First-principles data

DLPNO-CCSD(T)/CBS//B3LYP-D4 plus ωB97M-V/SMD solvation run on the aqueous cleavage of the Si-N bond of Si(OH)2F-NHSiH3 (a cluster model of silicon nitride) by water, 3 further explicit waters, in pure water, associative path (remark: this method missed its lab check) finished: Gibbs energy of the reactant complex relative to the separated reactants (25 °C) = 14.4 kJ/mol, Gibbs energy of the first transition state relative to the separated reactants (Si-O forms, 25 °C) = 36.3 kJ/mol, Gibbs energy of the first intermediate relative to the separated reactants (adduct, 25 °C) = 32.8 kJ/mol, Gibbs energy of the second intermediate relative to the separated reactants (adduct, 25 °C) = 57.5 kJ/mol, Gibbs energy of the third transition state relative to the separated reactants (H transfer, 25 °C) = 69.9 kJ/mol, Gibbs energy of the third intermediate relative to the separated reactants (adduct, 25 °C) = 4.2 kJ/mol
rev-vdW-DF2 run on the reaction Mo(CH2CHCH2)Cp(CO)2(g) + 3/2 (CH3)2NNH2(g) → Mo(s) + 13/6 CH3CHCH2(g) + 3/2 CH3NCH2(g) + 3/2 HCN(g) + 2 CO(g) (remark: this method missed its lab check, putting depositions too far uphill) finished: electronic reaction energy = 3.53 eV, reaction free energy with each gas at 1 bar (200 °C) = -0.71 eV, reaction free energy with each gas at 1 bar (300 °C) = -1.50 eV, reaction free energy with each gas at 1 bar (400 °C) = -2.29 eV
PBE0-D3(BJ) run on gas-phase reaction MoH2(EtCp)2 → MoH2(EtCp) + EtCp (remark: not checked against measurements; a ground state's spin is unsure) finished: reaction enthalpy at 298 K = 474.7 kJ/mol, reaction entropy at 298 K and 1 bar = 261 J/(mol K)
B2GP-PLYP-D3(BJ)//ωB97X-D3(BJ) run on dissociation of C2H3Cl into CHClCH and H in the gas phase, parent molecule: chloroethylene (remark: not checked against measurements) finished: bond dissociation energy at 0 K = 4.72 eV
HSE06-D3//r²SCAN+rVV10 run on hydroxylated anatase TiO2(001) (4.7 terminal OH per nm²) with adsorbed HF, coverage 0.78 per nm², reacted: split into F (on Ti) and H (on O), 1 F-H bond opened (remark: not checked against measurements; the real surface's reconstruction is left out; other products may be lower) finished: reactive adsorption energy from the gas (negative if exothermic) = -0.84 eV
CCSD(T)//PBE0-D3(BJ) run on the gas-phase reaction GaH2(NMe2) → GaH + HNMe2 (remark: not checked against measurements) finished: activation enthalpy at 298 K (one step) = 241.5 kJ/mol
PBEsol (partly with r²SCAN force constants) + T-matrix and Boltzmann transport run on wurtzite GaN (P63mc), B on Ga's site, neutral, 1e20 defects/cm³, averaged over directions (remark: the same calculation in r2SCAN missed its lab check; from a small supercell, whose images affect the defect strongly) finished: reduction of the lattice thermal conductivity at 300 K = 35 %, added thermal resistivity at 300 K = 2.4 m K/kW
TASK on r²SCAN geometries run on SiGe:C (F-43m, N_C = 3.7×10²⁰ cm⁻³, 1.56% of Si sites), ordered alloy, neutral dopants in a periodic supercell, undoped r2SCAN lattice parameters, without SOC (remark: not checked against measurements) finished: number of free carriers per dopant in the host's bands = 0.00
CCSD(T)//PBE0-D3(BJ) run on the gas-phase reaction SbH2Me → SbH + CH4 (remark: not checked against measurements; the products need a change of spin) finished: activation enthalpy at 298 K (one step) = 184.2 kJ/mol
r²SCAN with HSE06 band edges run on HfZrO4 (Cmmm), interstitial Cr (remark: a lower state may be missing; a further charge may be stable) finished: lowest stable charge = 0.00 e
HSE06 on r²SCAN geometries run on a-In-Zn-O (cation ratio In:Zn = 1:3), O atom (bonded to 1 In and 3 Zn; to 1 In and 4 Zn without the defect; 3.79 Å from the defect) at interstitial H (charge -1; as a hydroxyl; nearest metals In at 2.4 Å, Zn at 2.5 Å, Zn at 2.6 Å, Zn at 2.8 Å and Zn at 2.9 Å) (remark: such values missed their lab check; a learned potential made the glass; it may ionize in a larger cell; metals trap two of the electrons, and in HSE06 such forms are almost never as stable as charge +1; includes a lasting rearrangement of the glass) finished: quadrupole coupling C_Q of ¹⁷O = 1.93 MHz
optB88-vdW//r²SCAN+rVV10 run on Cu (111), bare, reaction Zr(NMe2)4 → Zr(NMe2)3* + NMe2* (Zr(NMe2)4 = tetrakis(dimethylamido)zirconium) at a full inhibitor layer of acetylacetone (enol) (bound by Hacac → C5H7O2* + ½ H2; 2.7 per nm²), supercell area of 1.48 nm² (remark: not checked against measurements; a higher saddle may lie on the way; from a constrained structure, not a true saddle; the inhibitors move aside, over an unknown barrier) finished: transition-state energy (relative to the separated reactants) = 0.02 eV, activation barrier (from the adsorbed state) = 0.92 eV, shift of the transition-state energy by the inhibitor (inhibited less uninhibited surface, each at its best site) = 1.10 eV
DFT-r2SCAN run on amorphous multicomponent oxide with In, Ga and Zn cations in a mole ratio of 4:1:1, O atom (bonded to 2 In and 1 Ga at 1.91 to 2.12 Å), no defects, quench #4 (remark: such values missed their lab check; a learned potential made the glass) finished: quadrupole coupling C_Q of ¹⁷O = 3.29 MHz, field-gradient asymmetry η = 0.44
scalar-relativistic r²SCAN run on Si + Fe system (two neutral atoms in free space), lowest-energy electronic solution found, classical scattering integral over the repulsive part of the pair potential, Si impact on Fe at rest, energy as E_lab (remark: not checked against measurements) finished: nuclear stopping cross section (at 150 eV) = 192 eV Å², nuclear stopping cross section (at 451 eV) = 350 eV Å², nuclear stopping cross section (at 1503 eV) = 562 eV Å², nuclear stopping cross section (at 4509 eV) = 770 eV Å²
LC-ωPBE-D3(BJ)/SMD//B3LYP-D4 run on aqueous Ti(OH)3-OTi(OH)3 + H3PO4 reaction (Ti–O cleavage, TiO2 cluster model), 3 additional explicit water molecules, 1 M etchant, pathway in which the metal first binds the incoming group (remark: this method missed its lab check; includes the metal's uptake of water; the metal may hold too few waters; forms with a further bridge, which can be much lower, were left out) finished: Gibbs energy of the third intermediate relative to the separated reactants (with the bond whole and a new group other than water on the metal, 25 °C) = -9.3 kJ/mol, Gibbs energy of the product complex relative to the separated reactants (25 °C) = 8.5 kJ/mol
r²SCAN+rVV10 on rescaled rev-vdW-DF2 geometries run on W_Ir in IrSi(011) (Si-terminated, site depth 0.6 Å), crystal axes b, a, c in order of increasing length (remark: the same calculation in rev-vdW-DF2 missed its lab check on pure metals) finished: substitution energy (W taken from solid W, Ir returned to solid Ir) = 2.28 eV, segregation energy (from the like site 3.5 Å deep, negative if this site is favored) = 0.47 eV